First-principles data

Calculations on an In atom (with a share of the trapped electrons; neighbours O at 2.15, 2.26, 2.30, 2.37 and 2.62 Å; nearest metal In at 2.90 Å; 2.84 Å from the defect) at interstitial H (charge -1; as a hydroxyl; nearest metals Zn at 2.6 Å, Zn at 2.7 Å, Ga at 2.7 Å, In at 2.8 Å and Ga at 2.9 Å) in amorphous In-Ga-Zn-O (In:Ga:Zn = 1:3:2) with r2SCAN ΔSCF (remark: not checked against measurements; a learned potential made the glass; metals trap two of the electrons, and in HSE06 such forms are almost never as stable as charge +1; without the cell's charged background, about 0.2 eV higher per unit of positive charge) yield an In 3d chemical shift in binding energy, referenced to the average of all In sites in the defect-free film of 0.10 eV.
With HSE06 ΔSCF on r2SCAN geometries, we obtain for an In atom (with a share of the trapped electrons; neighbours O at 2.15, 2.17, 2.29 and 2.44 Å; nearest metal Zn at 2.75 Å; 3.81 Å from the defect) at interstitial H (charge -1; as a hydroxyl; nearest metals Zn at 2.4 Å, Ga at 2.4 Å, Ga at 2.5 Å, Ga at 2.7 Å and In at 2.9 Å) in amorphous In-Ga-Zn-O (In:Ga:Zn = 3:2:1) (remark: not checked against measurements; a learned potential made the glass; metals trap two of the electrons, and in HSE06 such forms are almost never as stable as charge +1; includes a lasting rearrangement of the glass; without the cell's charged background, about 0.2 eV higher per unit of positive charge) an In 3d chemical shift in binding energy, referenced to the average of all In sites in the defect-free film of -0.03 eV.
Calculations on a complex of Be at the In position and P on the In site in InP (indium phosphide) (charge +1, atom: In with 4 P at 2.54 to 2.68 Å, 4.2 Å from the defect) with r2SCAN ΔSCF (remark: such values missed their lab check, which had only other elements; one k-point can split like atoms by about 0.3 eV) yield a binding-energy shift of the In 3d photoemission peak from its position in the defect-free material of 0.40 eV, an In 3d BE shift due to initial-state effects, relative to the perfect lattice of 0.42 eV and a core-hole screening component of the indium 3d XPS chemical shift vs. the defect-free crystal of -0.02 eV.
Calculations on an In atom (neighbours O at 2.12, 2.14, 2.15, 2.30 and 2.34 Å; nearest metal Zn at 3.18 Å) in a-InZnO (In:Zn = 1:2) (quenched structure 7, no defects) with LAK ΔSCF on r2SCAN geometries (remark: not checked against measurements; a learned potential made the glass) yield an In 3d chemical shift in binding energy, referenced to the average of all In sites in the defect-free film of 0.54 eV.
Calculations on an In atom (with a share of the trapped electrons; neighbours O at 2.10, 2.13 and 2.24 Å; nearest metal In at 3.11 Å; 2.22 Å from the defect) at interstitial H (charge -1; as a hydroxyl; nearest metals In at 2.2 Å, Zn at 2.3 Å, Zn at 2.3 Å, Zn at 2.5 Å and Zn at 2.8 Å) in a-InZnO (In:Zn = 1:1) with r2SCAN ΔSCF (remark: not checked against measurements; a learned potential made the glass; it may ionize in a larger cell; metals trap two of the electrons, and in HSE06 such forms are almost never as stable as charge +1; without the cell's charged background, about 0.2 eV higher per unit of positive charge) yield an In 3d chemical shift in binding energy, referenced to the average of all In sites in the defect-free film of -0.61 eV.
With HSE06 ΔSCF on r2SCAN geometries, we obtain for an In atom (with a share of the trapped electrons; neighbours O at 2.19, 2.22, 2.38 and 2.50 Å; nearest metal Ga at 2.70 Å; 1.72 Å from the defect) at an O vacancy holding one H (charge -1; as H on metal; the missing O was bonded to 2 In, 1 Ga and 1 Zn; nearest metals In at 1.7 Å, Ga at 1.8 Å, Zn at 2.3 Å, In at 2.5 Å and Zn at 3.8 Å) in amorphous In-Ga-Zn-O (In:Ga:Zn = 4:1:1) (remark: not checked against measurements; a learned potential made the glass; metals trap two of the electrons, and in HSE06 such forms are almost never as stable as charge +1; without the cell's charged background, about 0.2 eV higher per unit of positive charge) an In 3d chemical shift in binding energy, referenced to the average of all In sites in the defect-free film of 0.23 eV.
With r2SCAN ΔSCF, we obtain for an In atom (neighbours O at 2.11, 2.18, 2.18 and 2.20 Å; H at 1.79 Å; nearest metal Ga at 2.82 Å; 1.79 Å from the defect) at interstitial H (charge -1; as H on metal; nearest metals In at 1.8 Å, In at 2.1 Å, Ga at 2.7 Å, Ga at 2.8 Å and In at 3.2 Å) in amorphous In-Ga-Zn-O (In:Ga:Zn = 2:3:1) (remark: not checked against measurements; a learned potential made the glass; the structure isn't a minimum in HSE06; usually not the lowest form at this charge; includes a lasting rearrangement of the glass; without the cell's charged background, about 0.2 eV higher per unit of positive charge) an In 3d chemical shift in binding energy, referenced to the average of all In sites in the defect-free film of 0.33 eV.
With LAK ΔSCF on r2SCAN geometries, we obtain for the nearest metal to an H on metal at interstitial H (charge -1) in InGaZnO<sub>4</sub> (amorphous) (remark: not checked against measurements; a learned potential made the glass; without the cell's charged background, about 0.2 eV higher per unit of positive charge; some sites include a lasting rearrangement of the glass; most sites probably have a lower form) a mean shift in In 3d core-electron binding energy (ΔCEBE) across 17 sites where the atom is indium, measured from that element's average in the defect-free film of -0.04 eV, a minimum In 3d core-level binding-energy shift over 17 In sites (relative to the In mean in the defect-free film) of -0.49 eV, a shift in In 3d core-electron binding energy (ΔCEBE) from the In average of the film without defects, maximum of 17 indium sites of 0.24 eV, a mean In 3d binding-energy shift of the 9 sites coordinated by 4 O and 1 H, referenced to the mean for In in the defect-free film of 0.04 eV and a mean shift in Zn 2p core-electron binding energy (ΔCEBE) across 31 sites where the atom is zinc, measured from that element's average in the defect-free film of -0.06 eV.